At the PET-OMat-S (machine-learned potential) level, MoCoSi (F-43m) shows a θD from elastic constants of 420.7 K.
According to r2SCAN+D3(BJ), As2S2Se (R3m) (+1% biaxial strain in the (0001) plane) has a CBM effective mass of 0.20 mₑ.
At the PET-OMat-S (machine-learned potential) level, ZnHg5S2Te4 (P3m1) (on the lattice of CdHg5S2Te4) shows a single-crystal elastic constant C44 of 13.75 GPa, a ν_VRH of 0.299, a longitudinal wave speed cL in a polycrystal of 2.748 km/s, a transverse sound velocity vt of the polycrystalline aggregate of 1.472 km/s and a θD from elastic constants of 152.0 K.
At the HSE06 level, rhombohedral aluminum carbide (+2.25% shear strain between [0001] and [11-20]) (remark: doubtful) shows a CBM effective mass of 0.35 mₑ.
According to MACE-MPA-0 (machine-learned potential), the calcium indium copper sulfide CaInCuS3 (Cmcm) has a heat of formation of -0.9 eV per atom.
At the vdW-DF2 level, Zr3NiLiCuAl3 (P-62c) shows a mean atomic volume of 17 A^3/atom.
According to PBEsol, the Pu-Sn compound Pu3Sn (P4mm) (+1.5% biaxial strain in the (100) plane) (remark: doubtful) has an E_strain of 3.099 meV atom⁻¹.
According to HSE06+D3, silicon tetrafluoride (SiF4) (C2/c) (+1% biaxial strain in the (001) plane) has a CBM effective mass of 0.64 mₑ.